First-principles data

crystal  theory  remark  result
H diffusion along the Σ11 [1-10] symmetric tilt boundary with a (113) boundary plane in fcc Ir  RPBE  the same calculation in r2SCAN missed its lab check  migration activation energy E$_{m}$ of the H interstitial along [1-10] 0.15 eV; migration activation energy E$_{m}$ of the H interstitial along [33-2] 0.54 eV
H diffusion along the Σ19 (116)[1-10] symmetric tilt grain boundary in bcc Mo  r²SCAN  this method missed its lab check  migration activation energy E$_{m}$ of the H interstitial along [1-10] 0.18 eV; migration activation energy E$_{m}$ of the H interstitial along [33-1] 1.18 eV